Calculated properties

compound; symmetry; system; method; result
orthorhombic Rb3SbO4; Imm2; -; r2SCAN; computed smallest direct gap 3.018 eV
tetragonal CdRbCl2Br; P4/mmm; -; HSE06; "computed smallest direct gap 3.239 eV; hole mass (harmonic mean over directions) 0.546 m_e"
orthorhombic TiSnO3; Amm2; -; r2SCAN; energy of formation -2.48 eV per atom
CuCoNiSn2; P3m1; -; MACE-MPA-0 (machine-learned potential); lowest optical phonon at the zone centre (negative if imaginary) 83.04 cm⁻¹
orthorhombic IrBaO2; Cmcm; +2% isotropic strain within the (010) plane; r2SCAN+SOC; volume 17.7 Å³ per atom
tetragonal Ir2TiSc; P4/mmm; -; PBEsol; "density of states within about 0.2 eV of the Fermi level 0.560 states/eV per atom; mean Fermi velocity 4.313 10⁵ m/s"
tetragonal Cu3Au5; I4mm; -; LDA (VWN); density of states within about 0.2 eV of the Fermi level 0.280 states/eV per atom
monoclinic Ag3W5; C2/m; -; WC; density of states within about 0.2 eV of the Fermi level 0.735 states/eV per atom